Calculated properties

DFT (r2SCAN) run on Pb3Sc deposited on a-Al2O3 (remark: a learned potential made the glass) finished: vacuum work function of the separated metal slab = 3.596 eV, work of separation W_sep without relaxation = 0.903 J/m²
DFT (r2SCAN) run on Mn3Zr deposited on a-ZrO2 (remark: a learned potential made the glass) finished: vacuum work function of the separated metal slab = 3.584 eV, work of separation W_sep without relaxation = 3.475 J/m²
DFT (r2SCAN) run on crystalline Ni3W deposited on a-ZrO2, interfacial oxygen 7 nm⁻² (remark: a learned potential made the glass) finished: vacuum work function of the separated metal slab = 6.012 eV, work of separation W_sep without relaxation = 2.877 J/m²
DFT (r2SCAN) run on largely disordered NiY deposited on a-ZrO2, interfacial oxygen 2 nm⁻² (remark: a learned potential made the glass) finished: vacuum work function of the separated metal slab = 2.980 eV, work of separation W_sep without relaxation = 3.784 J/m²
DFT (r2SCAN) run on crystalline silver deposited on a-Al2O3, interfacial oxygen 7 nm⁻² (remark: a learned potential made the glass) finished: vacuum work function of the separated metal slab = 4.930 eV, work of separation W_sep without relaxation = 2.907 J/m²
DFT (r2SCAN) run on crystalline molybdenum monocarbide deposited on a-HfSiO4 (remark: a learned potential made the glass) finished: vacuum work function of the separated metal slab = 4.225 eV, work of separation W_sep without relaxation = 0.735 J/m²
DFT (r2SCAN) run on Ir3Co on amorphous HfO2 (remark: a learned potential made the glass) finished: vacuum work function of the separated metal slab = 4.988 eV, work of separation W_sep without relaxation = 1.985 J/m²
DFT (r2SCAN) run on largely disordered Mg3Ba on amorphous Al2O3 (remark: a learned potential made the glass) finished: vacuum work function of the separated metal slab = 2.637 eV, work of separation W_sep without relaxation = 2.189 J/m²